Computed values

When Ta6CSb (R-3) is calculated with HISS+SOC, the near-Fermi-level density of states (DOS, window half-width ≈ 0.2 eV) is 0.507 states/eV per atom.